Simulation summary

## Fr₂Tl₂I₃Br (space group Pm, #6)
hybrid DFT (HSE06) results
calculated band gap: 3.75 eV